Computed values

Crystal  Space group  System  Theory  Remark  Result
initially bare RuO2(110) with 0.9 O per nm² removed and 2 Cl put in place of each  -  reaction O(surface) + Cl2(g) → 2 Cl(surface) + 1/2 O2(g), periodic surface cell, 1.18 nm² in area  rev-vdW-DF2//r2SCAN+rVV10  not checked against measurements  mean energy change of the reaction on going from zero to this coverage -1.62 eV
cyclo[C(CF3)CHC(CF3)OSiHO]* + * → cyclo[C(CF3)CHC(CF3)OSiO]* + H* over Rh(111)  -  -  harmonic transition-state theory on RPBE//rev-vdW-DF2  -  log10(kf/s⁻¹) at 200 °C 13.0; log10(kf/s⁻¹) at 300 °C 13.1; log10(kf/s⁻¹) at 400 °C 13.1; log10 of the reverse rate constant in s⁻¹ at 300 °C, per site at unit coverages 11.5
O interstitial in amorphous In-Ga-O (In:Ga = 2:1)  -  Fermi energy at EC, chemical potential set by ½O2  DD-PBE0  a learned potential made the glass; not checked against measurements, and a related check on crystals missed  standard deviation of the defect formation energy across sites (q = 0) 0.23 eV; standard deviation of the defect formation energy across sites (q = -2) 0.35 eV
gas-phase dissociative electron attachment e⁻ + CF3CF2CHF2 → n-C3F7⁻ + H  -  parent molecule: 1,1,1,2,2,3,3-heptafluoropropane  r2SCAN-D4//ωB97X-D3(BJ)  not checked against measurements  thermochemical threshold at 0 K 2.35 eV
CH3CH(CH3)NH2 adsorbed on Ni/Si-terminated NiSi(111)  -  -  detailed balance with unit sticking on RPBE//rev-vdW-DF2  the same calculation in rev-vdW-DF2 missed its lab check on binding energies  log10(kd/s⁻¹) for desorption at 200 °C 9.7; log10(kd/s⁻¹) for desorption at 300 °C 10.9; log10(kd/s⁻¹) for desorption at 400 °C 11.8
rutile TiO2  P42/mnm  interstitial Ar  r2SCAN with HSE06 band edges  the carriers may be the host's own; a lower state may be missing; the guest may have taken a host atom's site  highest stable charge q 2 e
gadolinium-doped Hf0.5Zr0.5O2 in the polar Pca2_1 phase, Gd on 6.25% of cation sites with compensating V_O on 1.56% of O sites  -  (001)-oriented film at -2% epitaxial strain, biaxial, one Hf15Zr15Gd2O63 special quasirandom structure, uniform switching in which polar layers become spacers and vice versa  r2SCAN  the same calculation in r2SCAN+rVV10 missed its lab check; real films switch at far lower fields  intrinsic coercive field from max. dE/dP along the path, forward switching 11.3 MV/cm; intrinsic coercive field from the maximum slope of the switching path, backward 7.1 MV/cm
amorphous HfO2 surface with 6.7 OH nm⁻²  -  etch step *Hf + *OH + HF(g) + H2O(g) → *Hf-F + H2O(g) + H2O(g) (HF turning OH into H2O, with H2O as the proton's relay), periodic surface cell, 1.19 nm² in area  r2SCAN+rVV10  not checked against measurements; one patch of a glass that a learned potential made  coadsorption energy of the two molecules before reaction (negative = bound) -1.75 eV; net reaction energy including product desorption, relative to the separated reactants -0.58 eV; minimum ΔE_rxn over the sites sampled (separated reactants → separated products) -0.75 eV; final-state energy before desorption, relative to the separated reactants -1.84 eV
gaseous Ga(C5Me5)Me2  -  name: dimethyl(pentamethylcyclopentadienyl)gallium  binary-encounter-Bethe (BEB) theory on Hartree-Fock orbitals with an ωB97M-V threshold  not checked against measurements  maximum total electron-impact ionization cross section 33.3 Å²; peak position of the electron-impact ionization cross section 73 eV
I atom transfer from adsorbed MoOI3 to the Si-terminated (112) surface of tetragonal MoSi2, leaving MoOI2*  -  -  harmonic transition-state theory on rev-vdW-DF2  this method missed its lab check on barriers; the saddle has no imaginary mode on a rigid slab; the barrier may be too low, as DFT didn't follow the whole path  log10(kf/s⁻¹) at 200 °C 8.8; log10(kf/s⁻¹) at 300 °C 9.4; log10(kf/s⁻¹) at 400 °C 9.8; log10 of the reverse rate constant in s⁻¹ at 300 °C, per site at unit coverages 5.4
amorphous multicomponent oxide with In, Ga and Zn cations in a mole ratio of 2:3:1  -  O atom (neighbours Ga at 1.96 Å (which has 5 O), In at 2.05 Å (5 O), In at 2.09 Å (6 O)), pristine structure from quench run 2  LAK ΔSCF on r2SCAN geometries  not checked against measurements; a learned potential made the glass  core-electron binding energy shift ΔCEBE of O 1s from the O mean in the defect-free film -0.74 eV
a shorted capacitor of polar (Pca21) Hf0.5Zr0.5O2 (001) between Pt(111) electrodes  -  8 cation planes thick, ordered alloy, fcc Pt strained to fit the film, abrupt single-domain model, polarization counted from cubic fluorite, polarized from bottom to top, with one O moved from the film's outermost layer into the electrode at the top interface, one per 53 Å², neutral cell, planes counted from the interface that the polarization points away from  r2SCAN+rVV10  not checked against measurements; the electrode is strained by up to 5.7%  layer-resolved defect-induced band shift vs. EF (cation layer 1) -0.10 eV; layer-resolved defect-induced band shift vs. EF (cation layer 2) -0.16 eV; layer-resolved defect-induced band shift vs. EF (cation layer 3) -0.23 eV; layer-resolved defect-induced band shift vs. EF (cation layer 4) -0.30 eV; layer-resolved defect-induced band shift vs. EF (cation layer 5) -0.37 eV; layer-resolved defect-induced band shift vs. EF (cation layer 6) -0.42 eV
methylated amorphous SiO2 as a model for SiOCH, with 2.8 Si–CH3 nm⁻² and 1.4 OH nm⁻²  -  reaction C4H12NSi* + H2O → C4H13NOSi + H* at a full inhibitor layer of bis(dimethylamino)dimethylsilane (bound by SiMe2(NMe2)2 + H* → SiC4H12N* + C2H7N; 0.7 per nm²), supercell area 1.45 nm², p_gas = 10 Pa  transition-state theory on optB88-vdW//r2SCAN+rVV10  r2SCAN+rVV10 missed its lab check on layers' densities and losses; one patch of a glass that a learned potential made; the slab may have a lower form  base-10 logarithm of the per-site net rate in s⁻¹ at 150 °C, assuming no competing reactions -15.5; base-10 logarithm of the per-site net rate in s⁻¹ at 250 °C, assuming no competing reactions -12.6; base-10 logarithm of the per-site net rate in s⁻¹ at 350 °C, assuming no competing reactions -10.6; base-10 logarithm of the per-site net rate in s⁻¹ at 450 °C, assuming no competing reactions -9.2
SiO2/Si(001) (model 2)  -  O atom (bonded to 2 Si at 1.59 to 1.77 Å with an angle of 157°; 3.6 Å from the defect's centre; 1.9 Å into the amorphous SiO2 from the interface) at an O dangling bond (backed by one Si) (charge -1; 2.6 Å into the amorphous SiO2 from the interface) in a stack  HSE06  one small model of the interface  ground-state intrinsic atomic orbital charge q_IAO of O -0.94 e
amorphous multicomponent oxide with In, Ga and Zn cations in a mole ratio of 3:1:2  -  O atom (neighbours In at 2.08 Å (which has 6 O), In at 2.14 Å (5 O), In at 2.15 Å (5 O), In at 2.63 Å (5 O); 2.65 Å from the defect) at an O vacancy (charge 0; the missing O was bonded to 3 In; nearest metals In at 1.8 Å, In at 1.8 Å, In at 2.1 Å, Ga at 3.6 Å and Zn at 3.7 Å)  HSE06 on r2SCAN geometries  such values missed their lab check; a learned potential made the glass  nuclear quadrupole coupling constant C_Q of ¹⁷O 3.72 MHz; EFG asymmetry parameter η 0.36
gas-phase ligand exchange Rh(Me-amd)(CO)2 + BH3 → RhH(CO)2 + BH2N(C(CH3)(NCH3))(CH3)  -  Me-amd: N,N'-dimethylacetamidinate  transition-state theory with Eckart tunneling on PBE0-D3(BJ)//ωB97X-D3(BJ)  not checked against measurements; in ωB97M-V at 300 °C it's limited by collisions, so only an upper bound; overstated, as the saddle lies below the reactants; the pair may be trapped as a complex  log₁₀ of the second-order rate constant (cm³ molecule⁻¹ s⁻¹) in the infinite-pressure limit at 100 °C -9.2; log₁₀ of the second-order rate constant (cm³ molecule⁻¹ s⁻¹) in the infinite-pressure limit at 200 °C -9.2; log₁₀ of the second-order rate constant (cm³ molecule⁻¹ s⁻¹) in the infinite-pressure limit at 300 °C -9.1; log₁₀ of the second-order rate constant (cm³ molecule⁻¹ s⁻¹) in the infinite-pressure limit at 400 °C -9.1
electron-induced dipolar dissociation of gaseous IrHF2 into F⁻ and IrHF⁺  -  -  PBE0-D3(BJ)//ωB97X-D3(BJ)  not checked against measurements  thermochemical threshold at 0 K 10.84 eV
diamond cubic Si  Fd-3m, No. 227  W at a substitutional site (W_Si), defect conc. 1E20/cm³, zero charge, 2 unpaired e⁻  PBEsol (partly with r2SCAN force constants) + T-matrix and Boltzmann transport  the same calculation in r2SCAN missed its lab check; leaves out scattering by the defect's spin or reorientation; from a small supercell, whose images affect the defect strongly  κL reduction at 300 K 65 %; defect contribution to the thermal resistivity at 300 K 14 m K/kW
W  Im-3m, No. 229  freestanding 0.73-nm-thick (111)-oriented thin film, 8 ML thick  PBEsol on rescaled r2SCAN geometries  this method missed its lab check on elements' work functions  work function 4.36 eV
bulk solid phase of ZnCl2  Pna21  etch reaction ZnCl2(s) + CH3OH(g) → ZnCl(OCH3)(g) + HCl(g)  HSE06-D3(BJ)//r2SCAN+rVV10  only r2SCAN+rVV10 has a lab check's verdict  overall reaction energy, normalised to the number of atoms removed 2.72 eV
the gas-phase reaction CrO → Cr + O  -  -  a collision-limit estimate on CCSD(T)//PBE0-D3(BJ)  not checked against measurements; a large T1 diagnostic  log10 k∞ (s⁻¹), upper bound, 200 °C -34.8; log10 k∞ (s⁻¹), upper bound, 300 °C -26.1; log10 k∞ (s⁻¹), upper bound, 400 °C -19.9
H_i in a-In-Ga-Zn-O (In:Ga:Zn = 5:1:6)  -  mean value over samples  HISS + transition-state theory with r2SCAN prefactors  a learned potential made the glass; the activation energy is too high, to judge by measurements  diffusion activation energy of the defect (charge state +1, 100–400 °C) 1.16 eV
CH3OH(a) → CH3(a) + OH(a), CoSi(100), Co/Si termination  -  -  harmonic transition-state theory on rev-vdW-DF2  this method missed its lab check on barriers  log10(kf/s⁻¹) at 200 °C -0.2; log10(kf/s⁻¹) at 300 °C 2.3; log10(kf/s⁻¹) at 400 °C 4.0; log10 of the reverse rate constant in s⁻¹ at 300 °C, per site at unit coverages -6.8; log10 of the reactive sticking coefficient at 300 °C -7.2
exchange reaction SiBr4(g) + BH3(g) → SiHBr3(g) + BH2Br(g)  -  -  ωB97X-D3(BJ)  -  first reactant's reacting Si–Br bond length 2.18 angstrom; Si–Br Mayer bond order in the first reactant (reacting bond) 1.26; q_Hirshfeld(Si) in the first reactant 0.25 e; separation between the B and H atoms of the second reactant's reacting bond 1.20 angstrom; Mayer bond order of the reacting B-H bond in the second reactant 0.98; Hirshfeld partial charge on the B atom of the second reactant 0.18 e